DFT results

HfZrO4 (Pc), Si on Hf's site next to a vacancy of O, on the O site with 2 Hf + 1 Zr neighbours at a mean 2.11 Å, net spin 0 μB at charge +2 and 1 μB at charge +1 | HISS (remark: one charge is never the lowest (negative U); this method missed its lab check) | (+/2+) CTL above the VBM: 4.84 eV | (+/2+) CTL below the CBM: 1.65 eV